Computed values

Crystal; Symmetry; Case; Theory; Remark; ⁸⁹Y isotropic hyperfine coupling constant [MHz]; Y-89 axial HFCC b (A∥ = a_iso + 2b) [MHz]
cubic Y₂O₃; Ia3̄, cubic; Oᵢ–Ge(Y) complex, charge 0, spin 1/2, on the Y site with 6 O at a mean 2.28 Å, about C1 symmetry, nucleus: Y with 7 O at 2.17 to 3.03 Å, 2.17 Å from the atom with the most spin; DD-PBE0 on HSE06 geometries; "this charge is never the stable one; the isotropic part lacks core polarization"; 4.47; -0.33